* rhombohedral YIn3Se4 in R-3m, rhombohedral: r²SCAN+rVV10 (remark: without LO-TO splitting) highest Γ-point phonon frequency 219 cm-1
* orthorhombic potassium pentafluorotellurate(IV) (KTeF5) in Pbcm, orthorhombic: DFT-r2SCAN (remark: without LO-TO splitting) highest Γ-point phonon frequency 622 cm-1